Simulation summary

At the r2SCAN+rVV10 level, NiPtBi in P-3m1 shows a Fermi-level DOS including spin-orbit effects of 0.66 per eV per atom.
At the HSE06 level, an Y dopant on a Zr site complexed with an Al dopant on a Si site in zircon (ZrSiO₄) (remark: the host may rearrange around Al_Si–Y_Zr(+1)) shows a binding energy E_b (positive if bound) for Al_Si• + Y_Zr× → (Al_Si–Y_Zr)• of 0.15 eV.
According to r2SCAN+rVV10 with HSE06 band edges, Li in an interstitial position in α-V₂O₅ (remark: further charges may be stable) has a spectral width of the emission at T = 300 K (h⁺ capture, initial q = 0) of 0.43 eV.
According to r2SCAN+rVV10 with HSE06 band edges, a F dopant on a Se site in BaLaAuTeSe₂ in Cmcm, no. 63 (at the allowed chemical potentials that minimize its formation energy) has a defect formation energy of the +1 charge state for E_F at the valence band edge of 1.12 eV, a defect formation energy of the 0 charge state for E_F at the valence band edge of 2.41 eV and a defect formation energy of the -1 charge state for E_F at the valence band edge of 3.17 eV.